## As1 In5 P2 Sb2 [Cm]
PBEsol results
formation enthalpy: -0.12 eV per atom

## Au2 Sr1 [P6/mmm], -1% (0001) biaxial strain
PBE+D3(BJ) results
remark: without LO-TO splitting
ω_max(Γ): 137 cm^-1

## Y2Se3 [Pnma], +1% biaxial strain in the (001) plane
rev-vdW-DF2 results
d_max from Y to its first coordination shell: 3.002 Å
(001) out-of-plane strain: -1.016 %

## Co1 Cr2 Fe1 O6 [R3]
SevenNet-0 (machine-learned potential) results
min. optical phonon freq. at Γ (imag. as negative): 107.6 cm^-1